[r2SCAN+rVV10] single manganese adatom on bare WC(0001) ending in W (remark: functionals disagree on its spin): distance to the nearest W atom (at its lowest site) = 2.58 Å, height above the clean surface's outermost atom (at its lowest site) = 2.08 Å, Bader charge (at its lowest site) = 0.28 e, magnitude of its Hirshfeld spin moment (at its lowest site) = 4.22 μB